PtTeSe on WS2
functional: HSE06 with r2SCAN's spin-orbit shift
calculated band gap of WS2: 2.044 eV
calculated band gap of PtTeSe: 1.131 eV

bilayer with WSeS on top of PtSe2
functional: HSE06 with r2SCAN's spin-orbit shift
calculated band gap of PtSe2: 1.741 eV
calculated band gap of WSeS: 1.904 eV

bilayer with WSSe on top of PtSSe
functional: HSE06 with r2SCAN's spin-orbit shift
calculated band gap of PtSSe: 2.111 eV
calculated band gap of WSSe: 1.904 eV

bilayer with WSeS on top of Mo0.25W0.75Se2
functional: HSE06 with r2SCAN's spin-orbit shift
calculated band gap of Mo0.25W0.75Se2: 1.741 eV
calculated band gap of WSeS: 1.904 eV

bilayer with HfNCl on top of MoS2
functional: HSE06 with r2SCAN's spin-orbit shift
calculated band gap of MoS2: 2.074 eV
calculated band gap of HfNCl: 3.373 eV

bilayer with MgAl2Se4 on top of MoTeS
functional: HSE06 with r2SCAN's spin-orbit shift
calculated band gap of MoTeS: 1.490 eV
calculated band gap of MgAl2Se4: 2.101 eV

bilayer with WSi2N4 on top of Sb2Te2Se
functional: HSE06 with r2SCAN's spin-orbit shift
calculated band gap of Sb2Te2Se: 0.762 eV
calculated band gap of WSi2N4: 2.730 eV

bilayer with PtTe2 on top of WSSe
functional: HSE06 with r2SCAN's spin-orbit shift
calculated band gap of WSSe: 1.904 eV
calculated band gap of PtTe2: 0.646 eV

bilayer with Mo0.75W0.25Te2 on top of PtSTe
functional: HSE06 with r2SCAN's spin-orbit shift
calculated band gap of PtSTe: 1.230 eV
calculated band gap of Mo0.75W0.25Te2: 1.328 eV

bilayer with Mo0.25W0.75Te2 on top of WTeS
functional: HSE06 with r2SCAN's spin-orbit shift
calculated band gap of WTeS: 1.649 eV
calculated band gap of Mo0.25W0.75Te2: 1.223 eV

bilayer with Sb2Te3 on top of MoSi2N4
functional: HSE06 with r2SCAN's spin-orbit shift
calculated band gap of MoSi2N4: 2.396 eV
calculated band gap of Sb2Te3: 0.718 eV

bilayer with antimonene on top of In2Se3-tet
functional: HSE06 with r2SCAN's spin-orbit shift
calculated band gap of In2Se3-tet: 1.504 eV
calculated band gap of antimonene: 1.466 eV

bilayer with MoSTe on top of WSTe
functional: HSE06 with r2SCAN's spin-orbit shift
calculated band gap of WSTe: 1.649 eV
calculated band gap of MoSTe: 1.490 eV

bilayer with PtSeS on top of ZrNI
functional: HSE06 with r2SCAN's spin-orbit shift
calculated band gap of ZrNI: 1.168 eV
calculated band gap of PtSeS: 2.111 eV

bilayer with WS2 on top of GaSe
functional: HSE06 with r2SCAN's spin-orbit shift
calculated band gap of GaSe: 2.983 eV
calculated band gap of WS2: 2.044 eV

bilayer with MoSTe on top of PdSe2
functional: HSE06 with r2SCAN's spin-orbit shift
calculated band gap of PdSe2: 2.252 eV
calculated band gap of MoSTe: 1.490 eV

bilayer with ZnPS3 on top of In2Se3-oct
functional: HSE06 with r2SCAN's spin-orbit shift
calculated band gap of In2Se3-oct: 1.504 eV
calculated band gap of ZnPS3: 3.430 eV

bilayer with SnS on top of ZnPS3
functional: HSE06 with r2SCAN's spin-orbit shift
calculated band gap of ZnPS3: 3.430 eV
calculated band gap of SnS: 2.126 eV

bilayer with PtTeS on top of Mo0.75W0.25S2
functional: HSE06 with r2SCAN's spin-orbit shift
calculated band gap of Mo0.75W0.25S2: 2.064 eV
calculated band gap of PtTeS: 1.230 eV

bilayer with WS2 on top of HfS3
functional: HSE06 with r2SCAN's spin-orbit shift
calculated band gap of HfS3: 1.937 eV
calculated band gap of WS2: 2.044 eV

bilayer with Sb2Te2Se on top of HfS2
functional: HSE06 with r2SCAN's spin-orbit shift
calculated band gap of HfS2: 2.007 eV
calculated band gap of Sb2Te2Se: 0.762 eV

bilayer with PtTe2 on top of MoSTe
functional: HSE06 with r2SCAN's spin-orbit shift
calculated band gap of MoSTe: 1.490 eV
calculated band gap of PtTe2: 0.646 eV

WTe2 on WSSe
functional: HSE06 with r2SCAN's spin-orbit shift
calculated band gap of WSSe: 1.904 eV
calculated band gap of WTe2: 1.139 eV

bilayer with WSeS on top of HfSSe
functional: HSE06 with r2SCAN's spin-orbit shift
calculated band gap of HfSSe: 1.411 eV
calculated band gap of WSeS: 1.904 eV

Mo0.5W0.5Se2 on MoTe2
functional: HSE06 with r2SCAN's spin-orbit shift
calculated band gap of MoTe2: 1.367 eV
calculated band gap of Mo0.5W0.5Se2: 1.759 eV

SnS2 on CdPSe3
functional: HSE06 with r2SCAN's spin-orbit shift
calculated band gap of CdPSe3: 2.368 eV
calculated band gap of SnS2: 2.457 eV

In2Se3-tet on PtTeS
functional: HSE06 with r2SCAN's spin-orbit shift
remark: unreliable, as it has next to no gap
calculated band gap of PtTeS: 1.230 eV
calculated band gap of In2Se3-tet: 1.504 eV

CdPSe3 on MoS2
functional: HSE06 with r2SCAN's spin-orbit shift
calculated band gap of MoS2: 2.074 eV
calculated band gap of CdPSe3: 2.368 eV

bilayer with MoSTe on top of Mo0.25W0.75S2
functional: HSE06 with r2SCAN's spin-orbit shift
calculated band gap of Mo0.25W0.75S2: 2.048 eV
calculated band gap of MoSTe: 1.490 eV

bilayer with arsenene on top of MoS2
functional: HSE06 with r2SCAN's spin-orbit shift
calculated band gap of MoS2: 2.074 eV
calculated band gap of arsenene: 2.117 eV

bilayer with InSe on top of HfNBr
functional: HSE06 with r2SCAN's spin-orbit shift
calculated band gap of HfNBr: 2.972 eV
calculated band gap of InSe: 2.388 eV

bilayer with SiH on top of MoSi2N4
functional: HSE06 with r2SCAN's spin-orbit shift
calculated band gap of MoSi2N4: 2.396 eV
calculated band gap of SiH: 2.907 eV